{"formula": "α-Al2O3", "sg": "R-3c", "case": "K on Al's site", "xc": "DD-RSH-CAM", "remark": "a charge may not be stable", "photoluminescence linewidth at 300 K for recombination of a conduction-band electron with the defect in charge state -1 [eV]": 0.94}
{"formula": "rhombohedral YOF", "case": "W_{i}", "xc": "HSE", "remark": "a lower state may be missing; this method missed its lab check on levels", "photoluminescence linewidth at 300 K for recombination of a conduction-band electron with the defect in charge state +3 [eV]": 0.60}
{"formula": "LiNbO3-type LiTaO3", "case": "Ru_{i}", "xc": "HSE", "remark": "a lower state may be missing; this method missed its lab check on levels", "luminescence band width at 300 K for capture of a hole by the defect with charge +2 [eV]": 0.66}
{"formula": "zinc-blende AlP", "sg": "F-43m", "case": "interstitial Ta", "xc": "HSE", "remark": "a lower state may be missing; this method missed its lab check on levels", "luminescence band width at 300 K for capture of a hole by the defect with charge +1 [eV]": 0.26}
{"formula": "t-ZrO2", "case": "Na_{i}", "xc": "DD-RSH-CAM", "remark": "a lower state may be missing; this method missed its lab check on levels", "luminescence band width at 300 K for capture of a hole by the defect with charge 0 [eV]": 0.64}
{"formula": "wurtzite CdSe", "sg": "P6_3mc", "case": "Fe_{Cd}", "xc": "DD-RSH-CAM", "remark": "this method missed its lab check on levels", "photoluminescence linewidth at 300 K for recombination of a conduction-band electron with the defect in charge state +1 [eV]": 0.31}
{"formula": "4H-SiC", "sg": "P6_3mc", "case": "Br_{C}, on the 2b site with 4 Si neighbours at a mean 1.88 Å", "xc": "HSE", "luminescence band width at 300 K for capture of a hole by the defect with charge +2 [eV]": 0.45}
{"formula": "α-quartz GeO2", "case": "Mo_{Ge}", "xc": "DD-RSH-CAM", "photoluminescence linewidth at 300 K for recombination of a conduction-band electron with the defect in charge state +2 [eV]": 0.91}
{"formula": "rutile TiO2", "case": "H_{i}", "xc": "DD-RSH-CAM", "remark": "not checked against measurements", "luminescence band width at 300 K for capture of a hole by the defect with charge 0 [eV]": 0.68}
{"formula": "diamond (C)", "case": "Cr_{i}", "xc": "HSE", "remark": "a lower state may be missing; this method missed its lab check on levels", "luminescence band width at 300 K for capture of a hole by the defect with charge -1 [eV]": 0.31}
{"formula": "AlN", "case": "C_{N}", "xc": "HSE", "remark": "not checked against measurements", "photoluminescence linewidth at 300 K for recombination of a conduction-band electron with the defect in charge state 0 [eV]": 0.66}
{"formula": "GaAl7N8", "sg": "Cm", "case": "Zr_{Ga}, an ordered alloy", "xc": "HSE", "remark": "a lower state may be missing; this method missed its lab check on levels", "luminescence band width at 300 K for capture of a hole by the defect with charge 0 [eV]": 0.62}
{"formula": "C-type dysprosium sesquioxide", "case": "Si on the Dy site, Wyckoff 24d, CN = 6 (O), d_avg = 2.28 Å", "xc": "DD-RSH-CAM", "remark": "this method missed its lab check on levels", "luminescence band width at 300 K for capture of a hole by the defect with charge 0 [eV]": 0.61}
{"formula": "HfZrO4", "sg": "P2_1", "case": "W_{Hf}, an ordered alloy", "xc": "HSE", "luminescence band width at 300 K for capture of a hole by the defect with charge +1 [eV]": 0.66}
{"formula": "B4C", "sg": "Cm", "case": "W_{i}", "xc": "HSE", "remark": "a lower state may be missing; a charge may not be stable; this method missed its lab check on levels", "photoluminescence linewidth at 300 K for recombination of a conduction-band electron with the defect in charge state +1 [eV]": 0.28}
{"formula": "ZnInGaO4", "sg": "R3m", "case": "Ti_{i}", "xc": "DD-RSH-CAM", "remark": "a lower state may be missing; a less sure level; the guest may have taken a host atom's site; this method missed its lab check on levels", "luminescence band width at 300 K for capture of a hole by the defect with charge +3 [eV]": 0.78}